Simulation summary

When W substituting for Ag in AgGaTe2 (I-42d) (1 in 8) is calculated with HSE06 (remark: doubtful: it includes the strain energy of another functional's geometry), the substitution energy E_sub is 4.7 eV.
When Ta2Co6B (#225) is calculated with TM (remark: doubtful: the average over energy may be far from the value at the Fermi level itself, and can even change the other way), the spin polarization P close to the Fermi level is -23.73 %.